Calculated properties

1. Pt₀.₂₅₄Ir₀.₇₄₆ (Fm3̄m, cubic), statistically disordered mixed crystal: r2SCAN mean nearest-neighbour Ir–Ir distance 2.72 Å, avg. NN spacing (Ir–Pt) 2.75 Å, mean nearest-neighbour Pt–Pt distance 2.76 Å
2. CdSi₀.₂₅Ge₀.₇₅As₂ (I4̄2d, tetragonal), statistically disordered mixed crystal: r2SCAN+rVV10 avg. NN spacing (Ge–As) 2.43 Å, avg. NN spacing (Si–As) 2.36 Å
3. Mg₀.₂₅Zr₀.₇₅ (P6₃/mmc, hexagonal), statistically disordered mixed crystal: r2SCAN mean nearest-neighbour Zr–Zr distance 3.19 Å, avg. NN spacing (Zr–Mg) 3.21 Å, mean nearest-neighbour Mg–Mg distance 3.14 Å
4. ZnSn0.375Si0.625As2 (I-42d), random alloy: r2SCAN+rVV10 avg. NN spacing (Sn–As) 2.59 Å, avg. NN spacing (Si–As) 2.37 Å